bare RuAl(110), C atom (in C5MoO5; bonded to O and Mo, and to 2 Ru and Al of the surface) of reacted Mo(CO)6 (split into C5MoO5 (on Al and Ru) and CO (on Al and Ru)), coverage 1.00 per nm² by RPBE ΔSCF on r2SCAN+rVV10 geometries (remark: not checked against measurements; other products may be lower) → chemical shift ΔE$_b$ of the C 1s photoelectron line after adding the work function of the surface without adsorbates, taking C attached to O and Mo in gas-phase Mo hexacarbonyl as zero -3.45 eV